DFT results

When an O vacancy near the interface of amorphous ZrO2 on amorphous Al2O3 (5.4 Å into the amorphous ZrO2 from interface 1) is calculated with r²SCAN (remark: one site in one model; a metastable level in HSE06; the glass itself may hold the carrier; the same calculation in HSE06 missed its lab check), the E(+1/0) − E_V, with E_V of amorphous ZrO2 is 3.33 eV. When oxygen vacancy near the a-ZrO2/a-SiO2 interface (d = 0.6 Å from interface 2 into a-ZrO2, first shell 1 Si / 2 Zr) is calculated with HISS (remark: one site in one model; the glass itself may hold the carrier; the defect moves or rebonds away from this site; includes a wider rearrangement of the stack; a lower structure may be missing; the same calculation in HSE06 missed its lab check), the E(+2/0) − E_V, with E_V of amorphous ZrO2 is 5.00 eV.